[r2SCAN+D3(BJ)] monoclinic Pt5PdS12 in C2/m, no. 12, uniaxially strained by +1.6% along [100]: lattice parameter a = 6.218 Å, b = 10.55 Å, lattice parameter c = 10.73 Å, D_calc = 7.058 g cm⁻³, average nearest-neighbor distance ⟨dNN⟩ = 2.385 Å, shortest bond length from Pd to its first coordination sphere = 2.390 Å
[r2SCAN] La2Ir5PtCd in Cm, at 20 GPa: lattice parameter a = 9.499 Å, b = 5.443 Å, lattice parameter c = 6.128 Å, D_calc = 16.21 g cm⁻³, average nearest-neighbor distance ⟨dNN⟩ = 2.638 Å, shortest bond length from La to its first coordination sphere = 2.912 Å
[r2SCAN] MgLaLuO4 in Aem2: lattice parameter a = 5.567 Å, b = 5.415 Å, lattice parameter c = 11.91 Å, D_calc = 7.441 g cm⁻³, average nearest-neighbor distance ⟨dNN⟩ = 2.075 Å
[r2SCAN] tetragonal WRu3CoSi5 in P4mm, no. 99, under biaxial strain of +1.2% in the (001) plane: lattice parameter a = 2.946 Å, lattice parameter c = 14.38 Å, D_calc = 9.130 g cm⁻³, average nearest-neighbor distance ⟨dNN⟩ = 2.514 Å, shortest bond length from Ru to its first coordination sphere = 2.525 Å, longest Ru–neighbour distance in the first coordination sphere = 3.032 Å
[PBEsol] orthorhombic Rh2Pt7 in Fmmm, no. 69: lattice parameter a = 3.885 Å, b = 11.66 Å, lattice parameter c = 11.68 Å, D_calc = 19.73 g cm⁻³, average nearest-neighbor distance ⟨dNN⟩ = 2.718 Å
[r2SCAN] tetragonal IrRh2Pt12 in I4/m, no. 87, 10 GPa: lattice parameter a = 6.136 Å, lattice parameter c = 11.61 Å, D_calc = 20.81 g cm⁻³, average nearest-neighbor distance ⟨dNN⟩ = 2.729 Å, shortest bond length from Pt to its first coordination sphere = 2.727 Å, longest Pt–neighbour distance in the first coordination sphere = 2.784 Å
[HSE06] KBr3 in R-3m: lattice parameter a = 5.346 Å, lattice parameter c = 23.34 Å, D_calc = 2.404 g cm⁻³, average nearest-neighbor distance ⟨dNN⟩ = 2.743 Å
[r2SCAN] tetragonal FeGe2 in I4/mcm, no. 140: lattice parameter a = 5.920 Å, lattice parameter c = 4.909 Å, D_calc = 7.766 g cm⁻³, average nearest-neighbor distance ⟨dNN⟩ = 2.521 Å, shortest bond length from Fe to its first coordination sphere = 2.454 Å, longest Fe–neighbour distance in the first coordination sphere = 2.554 Å; vs measured: a = 5.9, c = 4.94 Å (tetragonal), density = 7.7 g/cm³ (tetragonal)
[r2SCAN] hexagonal Cu3Bi in P6_3/mmc, no. 194: lattice parameter a = 5.954 Å, lattice parameter c = 4.170 Å, D_calc = 10.37 g cm⁻³, average nearest-neighbor distance ⟨dNN⟩ = 2.602 Å, smallest separation between any bismuth atom and another atom = 2.882 Å
[r2SCAN] hcp Cu, under biaxial strain of +1.5% in the (0001) plane: lattice parameter a = 2.572 Å, lattice parameter c = 4.093 Å, D_calc = 9.002 g cm⁻³, average nearest-neighbor distance ⟨dNN⟩ = 2.528 Å, shortest bond length from Cu to its first coordination sphere = 2.528 Å, longest Cu–neighbour distance in the first coordination sphere = 2.572 Å; vs measured: unstrained Cu (Fm-3m): density = 8960 kg/m³, or 8.96 g/cm³ (at STP)
[HSE06+D3] orthorhombic IF5 in Cmc2_1, no. 36, 1 GPa: lattice parameter a = 6.451 Å, b = 6.970 Å, lattice parameter c = 8.361 Å, D_calc = 3.920 g cm⁻³, average nearest-neighbor distance ⟨dNN⟩ = 1.862 Å, shortest bond length from I to its first coordination sphere = 1.815 Å; vs measured: IF5 (C2/c) at ambient pressure: density = 3.678 g/cm³ (273.15 K)
[HSE06] orthorhombic Ag2HgSiS4 in Pmn2_1, no. 31: lattice parameter a = 7.700 Å, b = 7.072 Å, lattice parameter c = 6.629 Å, D_calc = 5.268 g cm⁻³, average nearest-neighbor distance ⟨dNN⟩ = 2.285 Å, shortest bond length from Si to its first coordination sphere = 2.124 Å
[r2SCAN] monoclinic FeCoNi2B4 in Pm, no. 6, uniaxially strained by -3% along [100]: lattice parameter a = 3.774 Å, b = 3.007 Å, lattice parameter c = 5.402 Å, D_calc = 7.459 g cm⁻³, average nearest-neighbor distance ⟨dNN⟩ = 1.919 Å, shortest bond length from Co to its first coordination sphere = 2.060 Å
[PBEsol] trigonal CoNi4Al5 in P3m1, no. 156, under biaxial strain of -1.2% in the (0001) plane: lattice parameter a = 2.679 Å, lattice parameter c = 19.75 Å, D_calc = 5.796 g cm⁻³, average nearest-neighbor distance ⟨dNN⟩ = 2.419 Å, shortest bond length from Al to its first coordination sphere = 2.401 Å, longest Al–neighbour distance in the first coordination sphere = 2.813 Å
[HSE06] orthorhombic CsPbBr3 in Cmcm, no. 63, uniaxially strained by +2% along [100]: lattice parameter a = 4.624 Å, b = 15.18 Å, lattice parameter c = 11.46 Å, D_calc = 4.787 g cm⁻³, average nearest-neighbor distance ⟨dNN⟩ = 3.167 Å, shortest bond length from Pb to its first coordination sphere = 3.016 Å; vs measured: unstrained CsPbBr3 (orthorhombic, Pnma): density = 4.86 g/cm³
[r2SCAN] rhombohedral TaNb4N5 in R-3m, no. 166: lattice parameter a = 3.120 Å, lattice parameter c = 38.18 Å, D_calc = 9.634 g cm⁻³, average nearest-neighbor distance ⟨dNN⟩ = 2.195 Å, shortest bond length from Ta to its first coordination sphere = 2.174 Å, longest Ta–neighbour distance in the first coordination sphere = 2.174 Å